Calculations on Sn₂ZrPbO₆ in P4mm (pressure: 7.5 GPa) with HSE06 yield a change in volume of -4.552 %.
Calculations on Hf₂CN in I4₁/amd with PET-OMat-S (machine-learned potential) yield an energy relative to the Pmm2 order of -7.033 meV/atom.
With PBEsol, we obtain for ScZr₂Rh₄Zn in R-3m an energy of formation of -0.83 eV per atom.
With MGGAC, we obtain for Ag₂ZnGeS₂Se₂ in Fmm2 a mean electron mass of 0.18 electron masses.
With MS-PBEl, we obtain for Ti₅Al₂C₃ in R-3m ((11-20) in-plane biaxial strain of +2%) a density of states within about 0.2 eV of the Fermi level of 0.331 states/eV per atom.
With PBEsol, we obtain for In₃Al₄As₄Bi₃ in R3m an energy of formation of -0.09 eV per atom.
With PBEsol+SOC, we obtain for Ti₂NbVSi₄ in Pmmm ((010) in-plane biaxial strain of -4.5%) a calculated band gap of 0.00 eV.
Calculations on PbTiGe₂O₇ in C2 (using the CaTiGe₂O₇ cell parameters) with r2SCAN yield a calculated smallest direct gap of 2.599 eV.
With r2SCAN, we obtain for RuNiCu in Imm2 (pressure: 7.5 GPa) a density of states within about 0.2 eV of the Fermi level of 1.328 states/eV per atom and a mean Fermi velocity of 2.196 10⁵ m/s.
Calculations on lanthanum mononitride (LaN) in Fm-3m (using the ThN cell parameters) with PBEsol yield a density of states within about 0.2 eV of the Fermi level of 0.226 states/eV per atom, a mean Fermi velocity of 3.753 10⁵ m/s, a shear modulus (Hill average) of 73.21 GPa, a Young's modulus (Hill average) of 191.4 GPa, an elastic constant C11 of 286.4 GPa and an elastic constant C12 of 105.0 GPa.
Calculations on H4FeO2Br2 in C2/m with PBEsol yield a density of 3.460 g/cm³, a mean distance to the nearest neighbour of 1.393 Å, a lattice constant a of 7.762 Å, a lattice constant b of 8.613 Å, a lattice constant c of 3.669 Å and a β of the conventional cell of 100.0 °.
Calculations on CaMg₅Se₆ in C2/m with HSEsol yield a calculated smallest direct gap of 3.314 eV and a hole mass (harmonic mean over directions) of 0.372 m_e.
With optB88-vdW, we obtain for SrCu2S2 in I4/mmm a bulk modulus of 74 GPa.
Calculations on IrBiSe in P2₁3 (uniaxial strain ε = -0.8% along [111]) with SevenNet-l3i5 (machine-learned potential) yield a volume of 21.7 Å³ per atom.
Calculations on BaSrIrMg in R3m ((0001) in-plane biaxial strain of +1.2%) with vdW-DF2 yield a density of states within about 0.2 eV of the Fermi level of 0.722 states/eV per atom.
Calculations on ordered PbS₀.₇₅Te₀.₂₅ in C2/m (uniaxial strain ε = -0.75% along [100]) with r2SCAN yield a mean electron mass of 0.16 electron masses.
Calculations on C₄H₅N₃S in P-1 with rVV10 (remark: doubtful) yield a hole mass (harmonic mean over directions) of 4.196 m_e.
With MS1, we obtain for zinc metasilicate (ZnSiO₃) in Ibam (+2% axial strain along [001] at fixed cross-section) a calculated smallest direct gap of 3.953 eV.
With PBEsol, we obtain for Sc₄ZrAg in P4/mmm an elastic constant C33 of 97.20 GPa, an elastic constant C44 of 49.41 GPa, a Poisson's ratio (Hill average) of 0.295, a longitudinal speed of sound in a polycrystal of 4.823 km/s, a transverse speed of sound in a polycrystal of 2.599 km/s and an elastic Debye temperature of 308.2 K.
Calculations on Fe₂PdAl₂B₂ in Cmmm (under biaxial strain of -2.4% in the (001) plane, other dimensions fixed) with r2SCAN yield a net moment of 0.40 μB per atom.
Calculations on La₃Hg₂Sn₄ in C2/m with r2SCAN yield a volume of 29.6 Å³ per atom.
With mBJ, we obtain for B7N4P3 in I-4m2 (+3% uniaxial strain along [100], other dimensions held) a calculated smallest direct gap of 1.541 eV.
Calculations on La3S4 in I-43d with HISS yield a calculated band gap of 0.00 eV.
Calculations on C₂H₈FN₄O₄P in Cc with HSE06+BSE yield a binding energy of the lowest direct exciton of 2.941 eV, an energy of the lowest bright exciton of 4.969 eV and a refractive index at 589 nm with excitons of 1.671.
With GW (G0W0 from r2SCAN), we obtain for PdTeO3 in P21/m (+2% biaxial strain in the (001) plane) a calculated smallest direct gap of 2.353 eV and a median energy of the optical transitions of 6.809 eV.
Calculations on CoPt₃Ni₂Si₃ in Imm2 (uniaxial strain ε = +1.5% along [001]) with r2SCAN yield a density of states within about 0.2 eV of the Fermi level of 0.645 states/eV per atom, an energy relative to the unstrained cell of 1.608 meV/atom and a uniaxial stress, positive in tension of 2.375 GPa.
With PBEsol, we obtain for W₆NiGa in Pm-3 ((110) in-plane biaxial strain of +3.6%) a volume of 15.5 Å³ per atom.
Calculations on Ca₃Au₂AgTl₃ in P-62m ((0001) in-plane biaxial strain of +3%) with PBEsol (remark: doubtful) yield a density of states within about 0.2 eV of the Fermi level of 0.580 states/eV per atom and an energy relative to the unstrained cell of 12.17 meV/atom.
Calculations on Hf₂FeCo in P4/mmm with PBEsol+DMFT yield a largest lasting moment of a d shell in the paramagnet of 0.369 μB, a largest instantaneous moment of a d shell of 1.677 μB and a mass enhancement of the quasiparticles of 1.566.
Calculations on ordered Ga₀.₃₇₅Al₀.₆₂₅As in Cm (uniaxial strain ε = +2.25% along [001]) with r2SCAN yield a lattice constant a of 13.93 Å, a lattice constant b of 7.974 Å, a lattice constant c of 7.104 Å, a density of 4.237 g/cm³, a mean distance to the nearest neighbour of 2.459 Å and a shortest distance from Al to its first shell of neighbours of 2.454 Å.
With HSE06, we obtain for MgV2P2O10 in C2/m (+1% uniaxial strain along [010]) a lattice constant a of 8.818 Å, a lattice constant b of 6.426 Å, a lattice constant c of 6.338 Å, a density of 3.282 g/cm³, a mean distance to the nearest neighbour of 1.580 Å and a shortest distance from V to its first shell of neighbours of 1.595 Å.
With SevenNet-0 (machine-learned potential), we obtain for Cs₂KRuC₆N₆ in Fm-3m (remark: without LO-TO splitting) a top optical phonon of 2165 cm⁻¹.